First-principles data

Task: estimate the r2SCAN+SOC result for electron carriers in Zr2La2O5S2 (I4/mmm, #139).
Answer: Seebeck coefficient (1e+18 cm⁻³ doping, 900 K) -604 μV K⁻¹, Seebeck coefficient (1e+19 cm⁻³ doping, 900 K) -406 μV K⁻¹, Seebeck coefficient (1e+20 cm⁻³ doping, 900 K) -215 μV K⁻¹ and Seebeck coefficient (1e+21 cm⁻³ doping, 900 K) -89 μV K⁻¹